First-principles data

Ru substituting for Ni at the coincidence interface of Si-terminated NiSi2(111) with O-terminated α-quartz SiO2(0001), substitution at the most compressed Ni site, coverage one solute per 0.88 nm², 7 and 4 surface cells matched, relative rotation 19.1°, SiO2 strained 2.4% and 2.4% by r2SCAN (remark: not checked against measurements; an idealized interface, with no sites tried inside the SiO2; the partner has distorted) => segregation energy from substitutional solution in the NiSi2 bulk (negative when the solute is bound) 0.97 eV
S substituting for Ni at the coincidence interface of Si-terminated NiSi2(111) with Si-terminated 3C-SiC(111), one solute atom per 1.13 nm², matched at 9:13 surface cells, rotated by 13.9°, SiC strained by 2.9% and 2.9% by RPBE (remark: not checked against measurements; an idealized interface, with no sites tried inside the SiC; the solute relaxes over 1 Å off that site) => E_seg,min (from a substitutional site in bulk NiSi2, negative if bound) -1.91 eV
S substituted on the Ni sublattice at the Si-terminated NiSi2(111) ‖ Ta-terminated WC-type TaN(0001) coincidence interface, A = 0.88 nm² per solute, coincidence lattice of 7:12 surface meshes, azimuthal rotation 10.9°, TaN strained by -1% and -1% by r2SCAN (remark: not checked against measurements; an idealized interface, with no sites tried inside the TaN; the solute relaxes over 1 Å off that site) => E_seg,min (from a substitutional site in bulk NiSi2, negative if bound) -2.43 eV
Co occupying a Si site at the coincidence-site-lattice Σ5 (310)[001] symmetric tilt boundary in fluorite NiSi2, on the Si site under the strongest compression, 1 solute/0.92 nm² by r2SCAN (remark: not checked against measurements) => segregation energy from substitutional solution in the NiSi2 bulk (negative when the solute is bound) 0.57 eV
Cu substituting for Si at the coincidence interface of Si-terminated NiSi2(111) with Ti-terminated TiN(111), one solute atom per 0.88 nm², matched at 7:12 surface cells, rotated by 10.9°, TiN strained by -2.8% and -2.8% by r2SCAN (remark: not checked against measurements; an idealized interface, with no sites tried inside the TiN) => E_seg,min (from a substitutional site in bulk NiSi2, negative if bound) 0.49 eV